{"compound": "AgZn₃", "space_group": "I4/mmm", "method": "r2SCAN+SOC", "remark": "doubtful", "avg. Fermi velocity vF [10⁵ m/s]": 10.95}
{"compound": "BaSrMgWO₆", "space_group": "F4̄3m", "system": "7.5 GPa", "method": "DD-r2SCANH", "calculated direct gap Eg,dir [eV]": 5.168}
{"compound": "1T-HfS2", "space_group": "P-3m1", "system": "+3.6% uniaxial strain along [1-100], other dimensions held", "method": "r2SCAN+rVV10", "strain energy [meV per atom]": 12.94, "uniaxial stress (tension positive) [GPa]": 5.133}
{"compound": "double perovskite La₂FeCoO₆", "space_group": "R3̄", "method": "DFT (r2SCAN)", "mass density [g/cm³]": 7.070, "average distance from each atom to its closest neighbor [angstrom]": 2.032, "a [angstrom]": 5.488, "c [angstrom]": 13.20, "average distance from the Co site to its 6 nearest neighbors [angstrom]": 1.922}
{"compound": "BeZnSe₂", "space_group": "R3m", "system": "uniaxial [0001] strain of +1%", "method": "LC-ωPBE", "calculated band-gap energy [eV]": 7.98}
{"compound": "Ta₂CrRh₉", "space_group": "P3̄m1", "method": "DFT (PBEsol)", "electronic density of states near the Fermi level (within about 0.4 eV) [states/eV per atom]": 0.806, "DOS spin polarization near EF [%]": 26.28, "isotropic shear modulus μ (Hill approximation) [GPa]": 167.9, "E_Hill [GPa]": 420.6, "elastic stiffness coefficient c11 [GPa]": 533.9, "elastic stiffness coefficient c12 [GPa]": 171.7}
{"compound": "SrO4", "space_group": "C2/c", "method": "DFT (r2SCAN)", "electronic density of states near the Fermi level (within about 0.2 eV) [states/eV per atom]": 1.018}
{"compound": "BaCoSiO₆", "space_group": "P312", "method": "DFT (PBEsol)", "remark": "not the ground state", "isotropic shear modulus μ (Hill approximation) [GPa]": 44.10, "E_Hill [GPa]": 117.0, "elastic stiffness coefficient c11 [GPa]": 211.7, "elastic stiffness coefficient c12 [GPa]": 104.9, "elastic stiffness coefficient c13 [GPa]": 64.98, "elastic stiffness coefficient c33 [GPa]": 146.9}